Calculated properties

Calculations on an inhibitor layer of thiophene (bound by thiophene → C4H3S* + ½ H2) on bare Cu(111) (1.48 nm² cell) with optB88-vdW//r²SCAN+rVV10 (remark: r2SCAN+rVV10 missed its lab check on layers' densities and losses) yield an incremental reaction energy per molecule from 0 to 0.7 molecules per nm² of 0.07 eV, an incremental reaction energy per molecule from 0.7 to 1.3 molecules per nm² of -0.05 eV, an incremental reaction energy per molecule from 1.3 to 2 molecules per nm² of -0.12 eV, an incremental reaction energy per molecule from 2 to 2.7 molecules per nm² of -0.05 eV, an incremental reaction energy per molecule from 2.7 to 3.4 molecules per nm² of -0.06 eV and an incremental reaction energy per molecule from 3.4 to 4 molecules per nm² of -0.10 eV.